Y$_4$CS$_3$ (I4/mmm), Se-for-S substitution ($\mathrm{Se_{S}}$) (site 1 of 2), 1/12 substitution by r²SCAN-L => N(E) within ~0.4 eV of E$_F$ 0.309 states/eV per atom
Cr2AlC (R3m) by vdW-DF2 => N(E) within ~0.4 eV of E$_F$ 0.868 states/eV per atom
ordered W$_{0.8}$Mo$_{0.2}$C (P$\bar{6}$m2) by HSE06 => N(E) within ~0.4 eV of E$_F$ 0.116 states/eV per atom, Hill shear modulus 307.6 GPa, Young's modulus (Voigt–Reuss–Hill average) 741.4 GPa, elastic constant C$_{11}$ 759.0 GPa, elastic constant C$_{12}$ 262.5 GPa, elastic constant C$_{13}$ 173.7 GPa
In$_3$Te$_4$ (P$\bar{4}$3m), Cd-for-In substitution ($\mathrm{Cd_{In}}$), 1/12 substitution by r²SCAN+rVV10+SOC => N(E) within ~0.4 eV of E$_F$ 0.420 states/eV per atom
Ba2NiSbO6 (Fm-3m), Sn substituting for Sb, 1 in 4 by BLYP => N(E) within ~0.4 eV of E$_F$ 0.533 states/eV per atom
Pt$_4$Ni$_3$PdAu$_4$Ga$_4$ (I4mm) by r²SCAN+rVV10 => N(E) within ~0.4 eV of E$_F$ 0.337 states/eV per atom
Hf$_3$NbMn$_8$ (R3m) by BEEF-vdW => N(E) within ~0.4 eV of E$_F$ 1.205 states/eV per atom, spin polarization around the Fermi energy 23.83 %, maximum spin magnetic moment on a single atom 0.964 μB
Ti$_2$AgAl$_3$ (R$\bar{3}$m) by PBEsol => N(E) within ~0.4 eV of E$_F$ 0.881 states/eV per atom, spin polarization around the Fermi energy -1.22 %, maximum spin magnetic moment on a single atom 0.061 μB
CaCu$_2$O$_3$ (Pmmn) by r²SCAN => N(E) within ~0.4 eV of E$_F$ 0.281 states/eV per atom
YIrSn (Pnma) by PBEsol => N(E) within ~0.4 eV of E$_F$ 0.534 states/eV per atom
LaCo$_3$CuC (P6/mmm) by HSEsol => N(E) within ~0.4 eV of E$_F$ 0.329 states/eV per atom
Y$_3$Rh$_2$ (R$\bar{3}$) by PBEsol => N(E) within ~0.4 eV of E$_F$ 0.709 states/eV per atom
rock-salt tantalum carbide, Al-for-Ta substitution ($\mathrm{Al_{Ta}}$), 1/16 substitution by r²SCAN => N(E) within ~0.4 eV of E$_F$ 0.311 states/eV per atom
LiRaAgAs2 (I-4m2) by HSE06 => N(E) within ~0.4 eV of E$_F$ 0.086 states/eV per atom
ordered TaW$_{0.5}$Mo$_{0.5}$ (Fm$\bar{3}$m), neutral W-on-Mo antisite defect ($\mathrm{W_{Mo}}$), 32 atoms/cell by rMS-RPBEl => N(E) within ~0.4 eV of E$_F$ 0.739 states/eV per atom
MgAg2AsS4 (I-4), neutral Mg vacancy, 32-atom cell by HSE06 => N(E) within ~0.4 eV of E$_F$ 0.257 states/eV per atom
SrIrCoO$_6$ (P312) by PBEsol => N(E) within ~0.4 eV of E$_F$ 0.711 states/eV per atom
Pt$_3$Pd$_{13}$ (Amm2), Au-for-Pd substitution ($\mathrm{Au_{Pd}}$) (site 2 of 7), 1/26 substitution by PBEsol => N(E) within ~0.4 eV of E$_F$ 1.627 states/eV per atom
Y$_2$ZrRh$_3$ (P$\bar{3}$m1) by LDA => N(E) within ~0.4 eV of E$_F$ 0.635 states/eV per atom
CaFe4Sb12 (Im-3), Pb substituting for Sb, 1 in 24 by PBEsol => N(E) within ~0.4 eV of E$_F$ 0.718 states/eV per atom, spin polarization around the Fermi energy -43.56 %, net spin magnetisation per cell 4.471 μB, maximum spin magnetic moment on a single atom 0.705 μB
Ta7W5 (Cmmm) by SG4 => N(E) within ~0.4 eV of E$_F$ 0.823 states/eV per atom
BaOsBiO$_6$ (P312), neutral H interstitial ($\mathrm{H_{i}}$), 27 atoms/cell by HSE06 => N(E) within ~0.4 eV of E$_F$ 0.106 states/eV per atom, spin polarization around the Fermi energy 72.67 %, net spin magnetisation per cell 2 μB, maximum spin magnetic moment on a single atom 0.426 μB
Si$_4$CSn$_2$Ge (Cm) by PBEsol => N(E) within ~0.4 eV of E$_F$ 0.216 states/eV per atom, Hill shear modulus 32.65 GPa, Young's modulus (Voigt–Reuss–Hill average) 85.43 GPa, ω$_{max}$(Γ) of the simulation cell 609.4 cm^-1, ν (Hill average) 0.308, empirically estimated Vickers hardness 4.930 GPa
Pd2Al (Pnma) by HISS => N(E) within ~0.4 eV of E$_F$ 0.274 states/eV per atom